compound  system  method  remark  internuclear distance of the carbon-hydrogen bond [Å]  height relative to the topmost heavy atom of the surface before adsorption [Å]
amorphous Al2O3 with 7.2 OH groups/nm²  C atom (in C2H6In; bonded to 3 H and In; C-In 2.15 Å) of the adsorbed product of the step O-H* + InMe3 → O-InMe2* + CH4, coverage = 0.90/nm2  r²SCAN+rVV10  one small patch, and a learned potential made the glass; the surface is metastable, as it has a lower form; the product may have lower forms  1.09  0.8